We ran r2SCAN, from the Fermi surface on V5ReN3 (Cm) and found that its mean plasma energy ħω_p is 3.54 eV.
When Al2SiC (R3m, No. 160) is calculated with r2SCAN, from the Fermi surface, the mean plasma energy ħω_p is 6.30 eV.
When Zn3GaAl4 (R3m, No. 160) is calculated with r2SCAN, from the Fermi surface, the mean plasma energy ħω_p is 9.24 eV.
When Mg2AgBi2 (C2/m, No. 12) is calculated with r2SCAN+rVV10, from the Fermi surface, the mean plasma energy ħω_p is 4.18 eV.
We ran r2SCAN+rVV10, from the Fermi surface on HfBeSi (I4_1md, No. 109) and found that its mean plasma energy ħω_p is 2.19 eV.
When SnSb4As3 (R3m) is calculated with r2SCAN, from the Fermi surface, the mean plasma energy ħω_p is 2.99 eV.
When Lu2Y (P6/mmm, No. 191) is calculated with r2SCAN, from the Fermi surface, the mean plasma energy ħω_p is 1.83 eV.
When Nb5Si3 (I4/mcm, No. 140) is calculated with r2SCAN, from the Fermi surface, the mean plasma energy ħω_p is 3.67 eV.
We ran r2SCAN, from the Fermi surface on Ag2Au3In (R32, No. 155) and found that its mean plasma energy ħω_p is 7.45 eV.
When PbBi3 (R-3m, No. 166) is calculated with r2SCAN+D4, from the Fermi surface, the mean plasma energy ħω_p is 3.16 eV.
When KBaHfWO6 (F-43m, No. 216) is calculated with r2SCAN+rVV10, from the Fermi surface, the mean plasma energy ħω_p is 3.53 eV.
We ran r2SCAN+rVV10, from the Fermi surface on Cu2Ag2Sn (P2_1/m, No. 11) and found that its mean plasma energy ħω_p is 7.12 eV.
We ran r2SCAN, from the Fermi surface on TiWC2 (R-3m) and found that its mean plasma energy ħω_p is 5.69 eV.
When Ba3P (P63/mcm) is calculated with r2SCAN+rVV10, from the Fermi surface, the mean plasma energy ħω_p is 1.63 eV.
When Na7CN2 (C2/m, No. 12) is calculated with r2SCAN, from the Fermi surface, the mean plasma energy ħω_p is 3.86 eV.
We ran r2SCAN, from the Fermi surface on LiGe (Cmcm, No. 63) and found that its mean plasma energy ħω_p is 5.34 eV.
When Zn2GaAl3 (Cmcm, No. 63) is calculated with r2SCAN, from the Fermi surface, the mean plasma energy ħω_p is 8.37 eV.
We ran r2SCAN+rVV10, from the Fermi surface on Bi2O3F (Amm2, No. 38) and found that its mean plasma energy ħω_p is 2.40 eV.
When CuSi2 (Fm-3m, No. 225) is calculated with r2SCAN, from the Fermi surface, the mean plasma energy ħω_p is 8.84 eV.
When TaAlSi (Fdd2) is calculated with r2SCAN, from the Fermi surface, the mean plasma energy ħω_p is 4.41 eV.
When RbK4Ba (P-3m1, No. 164) is calculated with r2SCAN, from the Fermi surface, the mean plasma energy ħω_p is 3.27 eV.
When Ca2Ni (Pnma, No. 62) is calculated with r2SCAN, from the Fermi surface, the mean plasma energy ħω_p is 2.68 eV.
We ran r2SCAN, from the Fermi surface on Hf3V (Cmcm, No. 63) and found that its mean plasma energy ħω_p is 2.11 eV.
When Ti9Ge7 (I-42m) is calculated with r2SCAN, from the Fermi surface, the mean plasma energy ħω_p is 2.00 eV.